Computed values

Calculations on intermetallic TiMnCoSn (F-43m) with r²SCAN yield a site moments (Ti) of -0.81 μB, a site moments (Mn) of 3.41 μB and a site moments (Co) of 1.63 μB. With r²SCAN, we obtain for Ca2Pt6ZnB (R-3m) a nearest neighbours (Pt–B) of 2.09 Å, a nearest neighbours (Pt–Zn) of 2.55 Å and a nearest neighbours (Ca–Pt) of 3.03 Å. Calculations on intermetallic NbFeRuGa (F-43m) with r²SCAN yield an elastic constant (C11) of 343 GPa, an elastic constant (C12) of 132 GPa and an elastic constant (C44) of 126 GPa. Calculations on Sr3Ga3SbSi2O14 (P321) with r2SCAN shifted to the HSE06 gap yield a refractive index at 589 nm (across c) of 1.74 and a refractive index at 589 nm (along c) of 1.76. Calculations on CaFeCoGe2 (I-4m2) with r²SCAN yield a mean Bader basin volume (Ca) of 13.2 Å³, a mean Bader basin volume (Fe) of 13.9 Å³, a mean Bader basin volume (Co) of 14.7 Å³ and a mean Bader basin volume (Ge) of 21.0 Å³. With r²SCAN, we obtain for intermetallic YPdSn3 (I4mm) a reflectance (450 nm) of 62 %, a reflectance (550 nm) of 65 %, a reflectance (633 nm) of 63 % and a reflectance (650 nm) of 62 %. With r²SCAN, we obtain for intermetallic Ag3Au12Zn (P4/mmm) a wavelength (dip in reflectance) of 460 nm and a reflectance (dip in reflectance) of 40 %. Calculations on BaY2Si2S8 (Cc) with r²SCAN yield an elastic constant (C11) of 65.2 GPa, an elastic constant (C12) of 27.2 GPa, an elastic constant (C13) of 31.5 GPa, an elastic constant (C22) of 65.5 GPa, an elastic constant (C23) of 34.0 GPa and an elastic constant (C33) of 89.1 GPa. With r²SCAN, we obtain for intermetallic V4PtGa (Cmc21) a resistivity times mean free path along worst axis of 48.5 ×10⁻¹⁶ Ω m². Calculations on MgMo2O4 (magnesium molybdenum oxide) (Cm) with HSE06 yield a calculated band gap of 1.48 eV. Calculations on Sr2ZnO2IBr (I4mm) with r2SCAN shifted to the HSE06 gap + spin-orbit coupling yield a refractive index at 589 nm (across c) of 2.01 and a refractive index at 589 nm (along c) of 2.05. With r²SCAN, we obtain for La21Fe8C12Sb7 (Fm-3m) a log moment slope with log volume of 1.99 and a hydrostatic bulk modulus of 60.6 GPa.